{"compound": "RbSrPd4", "space_group": "F-43m", "system": "(110) surface", "method": "DFT-r2SCAN", "surface formation energy [J m-2]": 0.9}
{"compound": "trigonal Cd2OCl2(10-11) slab", "space_group": "P-3m1", "method": "r2SCAN+rVV10", "surface formation energy [J m-2]": 0.3}